DFT results

According to r²SCAN on HSE06 geometries, interstitial Ir in alpha-Al2O3 (R-3c) (charge -2, spin 1/2, about C1 symmetry) (remark: a lower, rearranged state exists) has a spin population summed over all Al atoms of 0.04 electrons, a spin population summed over all Ir atoms of 0.64 electrons and a spin population summed over all O atoms of 0.32 electrons.
At the HSE06 level, an O-for-N substitution next to a S-for-N substitution in aluminium nitride (AlN) (charge +1, spin 1/2, about C1 symmetry) (remark: this charge is never the stable one) shows a spin population summed over all Al atoms of 0.62 electrons, a spin population summed over all N atoms of 0.29 electrons, a spin population summed over all O atoms of 0.09 electrons and a spin population summed over all S atoms of 0.00 electrons.